{"compound": "Pd2Pt2SiGe3", "space_group": "Pm, monoclinic", "method": "LAK", "remark": "doubtful: it includes the strain energy of another functional's geometry", "energy of mixing ΔE_mix (reference states: PdPtGe2 and PdPtSi2, both in space group Pmc21) [meV/atom]": 8.904}